{"compound": "bilayer of boron phosphide on WSSe (S-W-Se from the bottom) sliding from AbA Bc to AbA Ca stacking", "system": "stacking listed bottom to top, anions in uppercase, layers strained to a common in-plane lattice constant", "method": "r2SCAN+rVV10", "remark": "not checked against measurements", "lattice constant [Å]": 3.217, "biaxial strain of the WSSe (S-W-Se from the bottom) layer [%]": -0.62, "magnitude of the electrostatic potential step across a lone WSSe layer on this lattice [V]": 0.722, "biaxial strain of the boron phosphide layer [%]": 0.56, "interlayer binding energy (in AbA Bc stacking) [meV/Å²]": 20.20}
{"compound": "ZrSSe(Se-Zr-S)/ZrSe₂ on sliding AbC AcB → AbC BaC, ZrSSe on top and its atoms listed from the bottom", "system": "stacking listed bottom to top, anions in uppercase, layers strained to a common in-plane lattice constant", "method": "r2SCAN+rVV10", "remark": "not checked against measurements", "lattice constant [Å]": 3.761, "biaxial strain of the ZrSe2 layer [%]": -0.80, "biaxial strain of the ZrSSe (Se-Zr-S from the bottom) layer [%]": 0.75, "magnitude of the electrostatic potential step across a lone ZrSSe layer on this lattice [V]": 0.086, "change in the electrostatic potential step (vacuum above minus below) [mV]": -137.5, "switchable 2D polarization (half the magnitude of the change in the vertical dipole per area) [pC/m]": 0.609}
{"compound": "a bilayer of SnSSe (S-Sn-Se from the bottom) on PtSe2 sliding from AbC AbC to AbC BcA stacking", "system": "sites lettered from the bottom, anions in capitals, strained to a common lattice", "method": "rev-vdW-DF2", "remark": "not checked against measurements", "lattice constant [Å]": 3.734, "change in the electrostatic potential step (vacuum above minus below) [mV]": -44.4, "switchable 2D polarization (half the magnitude of the change in the vertical dipole per area) [pC/m]": 0.197}
{"compound": "HfSSe-on-SnS₂ bilayer, with the HfSSe layer ordered Se-Hf-S upward, going from AbC AbC to AbC BcA stacking by sliding", "system": "stacking listed bottom to top, anions in uppercase, layers strained to a common in-plane lattice constant", "method": "DFT (LDA)", "remark": "not checked against measurements", "lattice constant [Å]": 3.619, "change in the electrostatic potential step (vacuum above minus below) [mV]": 49.2, "switchable 2D polarization (half the magnitude of the change in the vertical dipole per area) [pC/m]": 0.218, "sliding barrier (out of AbC AbC stacking) [meV per unit cell]": 31.46, "sliding barrier per area (out of AbC AbC stacking) [meV/Å²]": 2.774, "sliding barrier (out of AbC BcA stacking) [meV per unit cell]": 7.80}